DFT results

crystal & symmetry & system & functional & r²SCAN-calculated mean κ$_{ph}$ at 300 K [W/m-K] & minimum principal component of κ$_{ph}$(300 K) from the BTE at the r²SCAN level [W/m-K] & ratio of κ$_{L}$ in the most conductive direction to that in the least conductive at 300 K (Boltzmann transport, r²SCAN) & r2SCAN Boltzmann-equation mean phonon linewidth relative to frequency at 300 K [%] & coherence fraction κ$_{C}$/(κ$_{P}$ + κ$_{C}$) at 300 K from r2SCAN BTE calculations [%] \\
\hline
half-Heusler HfIrSb & - & temperature: 300 & Boltzmann equation in r2SCAN & 22.3 & 22.33 & 1.00 & 0.27 & 0.31 \\
ScAsO4 & Cmmm & temperature: 300 & Boltzmann equation in r2SCAN & 21.9 & 12.42 & 2.54 & 1.83 & 2.01 \\
orthorhombic Cs$_{2}$CuNbTe$_{4}$ & Pca2$_{1}$ & temperature: 300 & Boltzmann equation in r2SCAN & 0.17 & 0.15 & 1.23 & 6.07 & 49.32 \\
rhombohedral CdZnTeS & R3m & temperature: 300 & Boltzmann equation in r2SCAN & 10.3 & 8.31 & 1.36 & 1.07 & 0.64 \\